First-principles data

formula, symmetry, system, method, remark, result, experiment
orthorhombic vanadium(II) fluoride, Pmn2_1, temperature: 300, Boltzmann equation in r2SCAN+U, -, "mean width of the phonons, as a share of their frequency, in r2SCAN+U at 300 K 1.4 %; share of the lattice thermal conductivity that is tunnelling between modes at 300 K by the Boltzmann equation in r2SCAN+U 8.00 %", -
corundum-type V2O3, R-3c, -, r2SCAN, -, bulk modulus 201 GPa, "bulk modulus 171 GPa (karelianite, isothermal, pressure derivative assumed 4, high-pressure XRD)"
tetragonal Bi8Sn2AuCo9Zr6Hf4, P-4, -, r2SCAN, -, volume 19.9 Å³ per atom, -
cubic scandium antimonide, F-43m, -, HSE06+D3, without LO-TO splitting, top optical phonon 230 cm⁻¹, -
tetragonal MgLiKSiS4, I-4, -, r2SCAN+rVV10, -, density 2.17 g/cm³; energy above competing phases 16 meV/atom; cohesive energy 4.04 eV/atom, -
monoclinic Ga2Ag2Te3Se, C2, -, r2SCAN+rVV10, -, volume 28.6 Å³ per atom, -
orthorhombic AgK2SbS4, Pnn2, temperature: 300, "Boltzmann equation in PET-MAD, on a structure that the potential relaxed and DFT didn't", -, "mean width of the phonons, as a share of their frequency, at 300 K by the Boltzmann equation in a learned potential 8.85 %", -
tetragonal PtNi4Co4, I4/mmm, -, r2SCAN, -, shear modulus 102 GPa; Young's modulus 265 GPa, -
hexagonal Pb3Ca2Si3O11, P-6, -, r2SCAN+rVV10, -, shear modulus 35 GPa; Young's modulus 86 GPa, -
monoclinic FeLa2NaO6, P2_1/c, -, r2SCAN+U, -, density 6.00 g/cm³; energy above competing phases 9 meV/atom, -
orthorhombic rubidium aluminate, Pbca, -, HSE06, -, calculated band gap 5.70 eV, -
triclinic Al2Mg3CaNa2S8, P1, -, r2SCANh, -, calculated band gap 4.63 eV, -